Calculated properties

## A-type La$_{2}$O$_{3}$, pair made of yttrium replacing lanthanum and an oxygen vacancy defect, -2 charge state, on the 6-fold coordinated O site (O–La = 2.73 Å)
r2SCAN results
remark: leaves out electrons in basins with no nucleus
partial charge q from Bader analysis of one La atom 4.3 Å away from the defect center, the higher in signed value of 2 types there: 2.06 e
Q_O (Bader, single atom at r = 4.3 Å from the defect centre): -1.38 e
q$_{Bader}$(La) for one atom 5.0 Å from the defect center (lower of 2 distinct values at this distance): 1.95 e
partial charge q from Bader analysis of one La atom 5.0 Å away from the defect center, the higher in signed value of 2 types there: 2.06 e

## La atom dissolved interstitially in amorphous Na$_{2}$Si$_{2}$O$_{5}$, in charge state +3, mean value across supercells
r2SCAN results
remark: a learned potential made the glass; a saddle is unconfirmed
Bader charge of La at the transition state of migration: 2.20 e
total spin magnetic moment at the top of the migration barrier: 0.0 Bohr magnetons
distance between La and the closest neighboring atom in the activated state of migration: 2.25 Å
strain energy of the glass at the transition state of migration: 7.08 eV

## La atom dissolved interstitially in amorphous WO$_{3}$, q = +3, average of the lowest-energy sites of the cells
r2SCAN results
remark: a learned potential made the glass
net Bader charge of La: 2.34 e
net magnetic moment (spin): 0.0 Bohr magnetons

## NbN [P$\bar{6}$m2, #187], lanthanum replacing niobium
r2SCAN results
La Bader charge: 1.37 e
local magnetic moment on La: 0.15 Bohr magnetons
Ω$_{rel}$: 11.4 Å³
nearest La–N separation: 2.39 Å
nearest La–Nb separation: 2.92 Å